Computed values

- RuAsSe in P21: DD-RSH-CAM calculated direct band gap 1.709 eV
- Ni2Rh5Ti in I4/mmm: PET-OMat-S (machine-learned potential) minimum optical phonon frequency ω_min at the Γ point (imaginary modes negative) 114.6 cm^-1
- titanium dioxide(H): r2SCAN meta-GGA CBM effective mass 1.63 mₑ [experiment: TiO2 (anatase, I41/amd): electron mass = 1 m_e (single crystal)]
- CrBaLi2O4 in I-42m: DFT (PBEsol) reciprocal of the direction-averaged inverse hole effective mass 2.740 mₑ, isotropic shear modulus μ (Hill approximation) 29.93 GPa, Young's modulus (Voigt–Reuss–Hill average) 80.20 GPa, elastic stiffness c11 134.8 GPa, elastic stiffness c12 65.38 GPa, elastic stiffness c13 58.62 GPa